Crystal & Space group & System & Theory & Result \\
\hline
InAl$_2$GaPAs$_3$ & Pm & under biaxial strain of +0.5% in the (001) plane & GGA-PBE & mean electron mass 0.07 m_e \\
hafnium zirconate & Cmmm & - & GGA-PBE & energy relative to the R-3m structure -44.38 meV/atom \\